r2SCAN run on Ta2NbPt (P42/mmc) finished: platinum electric field gradient (V_zz) = 3.63 ×10²¹ V/m², EFG asymmetry parameter η at the Pt site = 0.51
r2SCAN run on ErPt2 (Fd-3m) finished: platinum electric field gradient (V_zz) = -25.0 ×10²¹ V/m², EFG asymmetry parameter η at the Pt site = 0.00
r2SCAN run on BaPt2Ge2 (C2/m) finished: platinum electric field gradient (V_zz) = 22.5 ×10²¹ V/m², EFG asymmetry parameter η at the Pt site = 0.54
r2SCAN run on La9Sn3N2 (P-3m1) finished: nitrogen electric field gradient (V_zz) = -0.07 ×10²¹ V/m², modulus of the nitrogen nuclear quadrupole coupling e²Qq/h = 0.035 MHz, highest ν_NQR(N) = 0.026 MHz